Calculated properties

TaHfC2 [R-3m], (10-10) plane strained biaxially by -2% | r2SCAN meta-GGA | strain perpendicular to the (10-10) plane: 1.128 %
delafossite YCuO2 [R-3m], -1.2% biaxial strain in the (10-10) plane | HSE06 hybrid DFT | strain perpendicular to the (10-10) plane: 0.959 %
γ-indium(II) selenide [R3m], (10-10) plane strained biaxially by -2.4% | HSE06+D3 | strain perpendicular to the (10-10) plane: 1.091 %
SnCu6 [R-3m], (10-10) plane strained biaxially by +1.5% | r2SCAN meta-GGA | strain perpendicular to the (10-10) plane: -2.046 %
Ta2Mo5 [R-3m], -2% biaxial strain in the (10-10) plane | r2SCAN meta-GGA | strain perpendicular to the (10-10) plane: 2.097 %
ordered SnS0.2Te0.8 [R-3m], (10-10) plane strained biaxially by +2% | r2SCAN meta-GGA | strain perpendicular to the (10-10) plane: -1.714 %
AgK2Cs3Sb2 [R-3m], (10-10) plane strained biaxially by -3.6% | HSE06 hybrid DFT | strain perpendicular to the (10-10) plane: 2.246 %
ordered Hf0.75Ti0.25Fe2 [R3m], (10-10) plane strained biaxially by -0.75% | DFT (PBEsol) (remark: doubtful) | strain perpendicular to the (10-10) plane: 0.611 %